Computed values

strontium titanium bismuth oxide SrTi2Bi2O [P4/mmm, tetragonal]; r2SCAN (remark: metallic, and in good metals electrons carry most of the heat); B/G ratio: 2.45; longitudinal acoustic velocity: 3.79 km/s; shear sound velocity: 1.95 km/s; average speed of sound: 2.18 km/s; Debye temperature (Θ_D): 228 K; κ_L,min: 0.53 W/mK
strontium gallium niobium oxide Sr3Ga2NbO9 [P-3m1, trigonal]; r2SCAN (remark: metallic, and in good metals electrons carry most of the heat); B/G ratio: 1.92; longitudinal acoustic velocity: 7.06 km/s; shear sound velocity: 3.91 km/s; average speed of sound: 4.36 km/s; Debye temperature (Θ_D): 564 K; κ_L,min: 1.6 W/mK
scandium gold carbide Sc2AuC [P63/mmc, hexagonal]; r2SCAN (remark: metallic, and in good metals electrons carry most of the heat); B/G ratio: 2.50; longitudinal acoustic velocity: 4.82 km/s; shear sound velocity: 2.46 km/s; average speed of sound: 2.76 km/s; Debye temperature (Θ_D): 321 K; κ_L,min: 0.83 W/mK
rubidium scandium tin bromide RbScSnBr6 [P312, trigonal]; r2SCAN+rVV10; B/G ratio: 3.98; longitudinal acoustic velocity: 2.30 km/s; shear sound velocity: 1.00 km/s; average speed of sound: 1.13 km/s; Debye temperature (Θ_D): 101 K; κ_L,min: 0.22 W/mK
CrTi(PO4)2 [P1]; r2SCAN+U; B/G ratio: 2.41; longitudinal acoustic velocity: 8.03 km/s; shear sound velocity: 4.15 km/s; average speed of sound: 4.65 km/s; Debye temperature (Θ_D): 599 K; κ_L,min: 1.7 W/mK
manganese tin selenide Mn3Sn2Se2 [R-3m, rhombohedral]; r2SCAN (remark: metallic, and in good metals electrons carry most of the heat); B/G ratio: 1.60; longitudinal acoustic velocity: 3.62 km/s; shear sound velocity: 2.11 km/s; average speed of sound: 2.35 km/s; Debye temperature (Θ_D): 255 K; κ_L,min: 0.58 W/mK
V-Ru-Pt compound VRuPt2 [P4/mmm, tetragonal]; r2SCAN (remark: metallic, and in good metals electrons carry most of the heat); B/G ratio: 1.65; longitudinal acoustic velocity: 5.52 km/s; shear sound velocity: 3.19 km/s; average speed of sound: 3.55 km/s; Debye temperature (Θ_D): 436 K; κ_L,min: 1.1 W/mK
cesium iron oxide CsFeO2 [Fd-3m, cubic]; r2SCAN+U; B/G ratio: 3.72; longitudinal acoustic velocity: 4.87 km/s; shear sound velocity: 2.17 km/s; average speed of sound: 2.44 km/s; Debye temperature (Θ_D): 270 K; κ_L,min: 0.71 W/mK
La-Sc-Mg-Zn compound LaScMgZn [P4mm, tetragonal]; r2SCAN (remark: metallic, and in good metals electrons carry most of the heat); B/G ratio: 1.99; longitudinal acoustic velocity: 4.17 km/s; shear sound velocity: 2.29 km/s; average speed of sound: 2.55 km/s; Debye temperature (Θ_D): 261 K; κ_L,min: 0.57 W/mK
magnesium manganese titanium nitride Mg2MnTiN4 [P2/m, monoclinic]; r2SCAN; B/G ratio: 1.26; longitudinal acoustic velocity: 9.86 km/s; shear sound velocity: 6.13 km/s; average speed of sound: 6.75 km/s; Debye temperature (Θ_D): 952 K; κ_L,min: 2.8 W/mK
tantalum molybdenum boride TaMo2B2 [P4/mbm, tetragonal]; r2SCAN (remark: metallic, and in good metals electrons carry most of the heat); B/G ratio: 1.62; longitudinal acoustic velocity: 7.00 km/s; shear sound velocity: 4.07 km/s; average speed of sound: 4.52 km/s; Debye temperature (Θ_D): 591 K; κ_L,min: 1.6 W/mK
Sc-Mg-Ga-Sn compound ScMgGaSn [Pmmm, orthorhombic]; r2SCAN (remark: metallic, and in good metals electrons carry most of the heat); B/G ratio: 1.89; longitudinal acoustic velocity: 4.65 km/s; shear sound velocity: 2.59 km/s; average speed of sound: 2.88 km/s; Debye temperature (Θ_D): 315 K; κ_L,min: 0.74 W/mK